First-principles data

Q: What does r2SCAN+D3(BJ) give for neutral Te_In in a sheet of AuInTe₂ (calculated in a cell of 32 atoms)?
A: The total spin moment per cell is 1 Bohr magnetons and the maximum spin magnetic moment on a single atom is 0.353 Bohr magnetons.

Task: estimate the DFT-r2SCAN result for the (010) surface of marcasite-type OsTe₂ (film 12.8 angstroms in thickness).
Answer: CBM depth below vacuum 4.82 eV